Calculated properties

unsupported 3-cation-layer (001) slab cleaved from ferroelectric o-Hf0.5Zr0.5O2 (Pca21), clean slab, c as the polar axis, Hf layers alternating with Zr layers by HSE06 on r²SCAN+rVV10 geometries (remark: not checked against measurements; it may have no barrier to the lower form; only metastable) -> vacuum level offset ΔE_vac (positive polar face minus negative polar face) -2.58 eV
unsupported 10-cation-layer (111) slab cleaved from ferroelectric o-ZrO2 (Pca21), polar along c, each face carrying 4 H2O per 46 Å² cell, with 1 H⁺ fewer on the positive face and 1 more on the negative face by r²SCAN+rVV10 (remark: not checked against measurements; some molecules are loosely bound and turn easily; sensitive to the arrangement of H) -> vacuum level offset ΔE_vac (positive polar face minus negative polar face) 1.04 eV, ionization energy shift with respect to the bare film (referenced to the bulk band edge, average of both faces) -1.58 eV
unsupported 6-cation-layer (101) slab cleaved from ferroelectric o-HfO2 (Pca21), polar direction c, 36 Å² surface cell with 1 H⁺ attached to the negative face and 1 OH⁻ to the positive face by HSE06 on r²SCAN+rVV10 geometries (remark: not checked against measurements; sensitive to the arrangement of H) -> vacuum level offset ΔE_vac (positive polar face minus negative polar face) 0.18 eV, ionization energy shift with respect to the bare film (referenced to the bulk band edge, average of both faces) -0.44 eV
(0001)-cut slab of B4 (wurtzite, P63mc) GaN with 4 cationic layers and vacuum on both sides, 2×2 cell, adsorbates: OH⁻ (positive face) and H⁺ (negative face), coverage 3 per 35 Å² on each face by PBEsol on r²SCAN+rVV10 geometries (remark: not checked against measurements; sensitive to the arrangement of H) -> vacuum level offset ΔE_vac (positive polar face minus negative polar face) 0.69 eV